Simulation summary

Crystal & Symmetry & Case & Functional & Remark & E$_{form}$ [eV] \\
\hline
HfZrSe$_2$Te$_2$ & P2/m & neutral vacancy on the hafnium sublattice, 24-site supercell, all Δμ = 0 relative to the elemental phases & optB88-vdW & doubtful: it includes the strain energy of another functional's geometry & 4.91 \\
Ru$_2$Pt & R32 & neutral vacancy on the ruthenium sublattice (next to 4 Pt and 8 Ru), 24-site supercell, μ_Pt at the Pt-rich limit & MACE-MPA-0 (machine-learned potential) & - & 1.71 \\
ZrTiS$_4$ & P-3m1 & neutral vacancy on the titanium sublattice, 24-site supercell, all Δμ = 0 relative to the elemental phases & PET-OMat-S+D3(BJ) (machine-learned potential) & - & 7.63 \\
InAl$_2$As$_2$P & P3m1 & neutral phosphorus-on-arsenic antisite (next to 4 Al), 54-site supercell, all Δμ = 0 relative to the elemental phases & r2SCAN meta-GGA & - & -0.14 \\